## Ti3Nb2Ru5(110) slab [P4/mmm, No. 123], 6.5 Å thick film
HSE06 results
E_vac − E_F: 4.62 eV

## Sn3SiAs4S4 [P1, No. 1]
PBE0-1/3 results
remark: doubtful: it includes the strain energy of another functional's geometry
energy of mixing ΔE_mix (reference states: SiAsS and SnAsS, both in space group P-1): 7.334 meV/atom

## Y3RuO6 [R-3, No. 148]
PBEsol results
maximum local spin moment: 1.154 μ_B

## NiTa2Se6 [C2/m], sheet, 1 layer
BEEF-vdW results
remark: doubtful: it includes the strain energy of another functional's geometry
heat of formation: -0.57 eV/atom

## TiFePt14 [P4/mmm, No. 123], neutral Pt-site vacancy (V_Pt) (site 4 of 5), 32-site supercell, all Δμ = 0 relative to the elemental phases
PBEsol results
energy of formation: 1.48 eV

## ZrNbRu2 [P4/mmm, No. 123], Hf-for-Zr substitution (Hf_Zr), 1/8 substitution
BEEF-vdW results
DOS near E_F (about ±0.4 eV): 0.989 states/eV per atom

## HfZrVS6 [Cm, No. 8], sheet, 2 layers thick
r²SCAN+D3(BJ) results
mean NN distance: 2.436 angstrom
distance between the outermost atomic planes: 8.808 angstrom
average layer-to-layer distance: 5.787 angstrom

## IrN2(010) slab [P21/c, No. 14], 7.3 Å thick film
r2SCAN results
E_vac − E_F: 4.96 eV